Calculated properties

Q: What does revTPSS give for a substitutional Hg impurity at the Al site in Al₂CS in P-4m2 (1 out of 16)?
A: The calculated gap between filled and empty levels is 0.152 eV.

Task: estimate the HSE result for Zr₂NbAg (110) in P4/mmm (9.6-Å-thick slab).
Answer: work function 4.04 eV